HSE06 predicts that the (11-20) surface of Ba2PtNi (R3m) (6.5 Å film) has a density of states N(E) averaged over approximately E_F ± 0.2 eV of 0.488 states/eV per atom, a spin polarization near E_F of 0.87 % and a maximum atom-resolved spin moment of 0.952 μ_B.